DFT results

| compound | symmetry | theory | remark | energy relative to the composition-weighted average of Ba2SiS4 and Ba2SnS4 in their P21/m forms [meV per atom] |
|---|---|---|---|---|
| Ba4SnSiS8 | Pm | DFT-LDA | doubtful: it includes the strain energy of another functional's geometry | 8.027 |